| crystal | theory | remark | activation barrier relative to the adsorbed reactant [eV] |
|---|---|---|---|
| dissociation of adsorbed NHN into adsorbed N2 and H on Ni(111) | optB88-vdW//rev-vdW-DF2 | the same calculation in rev-vdW-DF2 missed its lab check | 0.74 |